Computed values

At the PET-OMAD-S (machine-learned potential) level, intermetallic Sc7In (Fm-3m) shows an E_form of -0.09 eV per atom.
According to PET-MAD-S 1.6+D3(BJ) (machine-learned potential), F3SSc3Se2 (R32) has a single-crystal elastic constant C44 of 42.90 GPa, a Poisson's ratio νH in the Hill approximation of 0.319, an isotropic aggregate VP of 6.055 km s⁻¹, an aggregate shear-wave velocity VS of 3.120 km s⁻¹ and a Debye characteristic temperature from elastic data of 420.6 K.
According to M06-HF, AlNaPo2 (I4/mcm) has a calculated E_gap of 5.74 eV.
According to DFT-r2SCAN, CuF6Ge (P-1) (biaxially strained by -1.5% in the (001) plane, cell otherwise fixed) (remark: without LO-TO splitting) has a top zone-centre optical mode of 661 cm-1.
At the PBEsol+DMFT level, Ti6Co4CuAg (I4/mmm) shows a largest screened d-shell local moment in the paramagnetic phase of 0.462 μB, a max. instantaneous d moment of 1.672 μB and an effective mass enhancement of 1.531.
According to r2SCAN+SOC, intermetallic BaPtAuIn (R3m) has an E_form of -0.70 eV per atom.
According to DFT-r2SCAN, O3Rb2Te (P321) (in the Cs2TeO3 lattice) (remark: without LO-TO splitting) has a top zone-centre optical mode of 750 cm-1.
At the DFT-r2SCAN level, ordered Cd0.5Hg0.25Zn0.25Te (P-4m2) shows a calculated Eg (direct) of 0.737 eV.